First-principles data

HSE06 on r²SCAN geometries run on amorphous In-Zn oxide (In:Zn = 1:3), O atom (bonded to 4 Zn at 1.93 to 2.04 Å), defect-free, quenched sample 5 (remark: such values missed their lab check; a learned potential made the glass) finished: quadrupole coupling C_Q of ¹⁷O = -1.91 MHz
RPBE on rescaled rev-vdW-DF2 geometries run on outward diffusion of P at the Rh(100) surface, 1.7 P atoms/nm², from its most stable site 2.15 to 4.3 Å deep to that on the surface (remark: not checked against measurements; a host atom moved far off its site; the saddle leads to a state with a displaced host atom) finished: overall barrier (without zero-point energy) = 0.33 eV
r²SCAN run on 4H-silicon carbide in P63mc, complex of magnesium incorporated on the silicon sublattice and chlorine incorporated on the carbon sublattice (Mg(Si)–Cl(C)), 4H polytype, charge -1, on the C site with 4 Si at 1.88 to 1.90 Å and the Si site with 4 C at 1.88 to 1.89 Å (remark: such values missed their lab check; the frozen core may make Si's shifts 10 to 20% too large) finished: initial-state Si 2p binding-energy shift from the perfect crystal (mean over 2 atoms 2.8 Å from the defect's centre) = 0.71 eV, initial-state Si 2p binding-energy shift from the perfect crystal (one atom 3.1 Å from the defect's centre) = -0.97 eV, initial-state Si 2p binding-energy shift from the perfect crystal (mean over 2 atoms 3.2 Å from the defect's centre) = -0.63 eV, initial-state Si 2p binding-energy shift from the perfect crystal (mean over 3 atoms 3.8 Å from the defect's centre) = -0.51 eV
rev-vdW-DF2 run on AlH(CH3) adsorbed on Al/Co-terminated CoAl(110) precovered with 3.3 PF3 per nm², 0.91 nm² cell (remark: a bond is so stretched that an adsorbate may be little more than its pieces) finished: net Bader charge on the adsorbate = 0.79 e, work function change on adsorption = -0.29 eV, highest harmonic wavenumber of the adsorbate = 3027 cm-1
r²SCAN on HSE06 geometries run on α-quartz silicon dioxide in P3221, complex of an oxygen interstitial and sulfur incorporated on the oxygen sublattice (O(i)–S(O)), charge +1, spin 1/2, about C1 symmetry, nucleus: O with 2 Si at 1.61 to 1.62 Å, 2.98 Å from the atom with the most spin (remark: in a test radical the isotropic part was over 25% off the all-electron value) finished: isotropic ¹⁷O hyperfine coupling a = -6.98 MHz, axial ¹⁷O hyperfine coupling b (A∥ = a + 2b) = -3.61 MHz
RPBE//rev-vdW-DF2 run on Ni(acac)2 adsorbed on Ni/Si-terminated NiSi(111) precovered with 3.9 CH3 per nm², 1.54 nm² cell, acac: acetylacetonate (remark: the same calculation in rev-vdW-DF2 missed its lab check on clean surfaces) finished: adsorption energy (negative if bound) = 1.38 eV, change in adsorption energy from the clean surface (positive if weaker) = 1.39 eV
PBEsol on HSE06 geometries run on BN in F-43m, S on N's site next to a vacancy of N, charge +1, spin 1/2, about Cs symmetry, nucleus: B with 3 N at 1.54 to 1.66 Å and 1 B at 2.00 Å, 2.71 Å from the atom with the most spin (remark: a lower, rearranged state exists) finished: isotropic ¹¹B hyperfine coupling a = 69.0 MHz, axial ¹¹B hyperfine coupling b (A∥ = a + 2b) = 9.32 MHz, quadrupole coupling eQVzz/h of ¹¹B = 0.74 MHz, net spin on the atom (in its Voronoi cell) = 0.111 electrons
optB86b-vdW on r²SCAN geometries run on tetragonal dititanium nitride in P42/mnm, vacancy-mediated migration of vanadium, on Ti's site, paired with a vacancy of Ti, rich limits set by the pure elements or spontaneous vacancies, ignoring other compounds (remark: the same calculation in r2SCAN missed its lab check; diffusion in real samples may be far faster) finished: activation energy of diffusion with equilibrium vacancies (Ti-rich) = 6.58 eV, activation energy of diffusion with equilibrium vacancies (N-rich) = 4.40 eV